Computed values

Compound & Space group & Method & Mean atomic volume [A^3/atom] \\
\hline
YSc$_{2}$InN$_{4}$ & Pmmm & DFT (LDA) & 12.1 \\
CuAgZnSiSTe3 & P1 & DFT (r2SCAN) & 25.7 \\
MgZrNi2 & Fm-3m & vdW-DF2 & 15.8 \\
V$_{2}$NbNi & P4/mmm & DFT (PBEsol) & 13.6 \\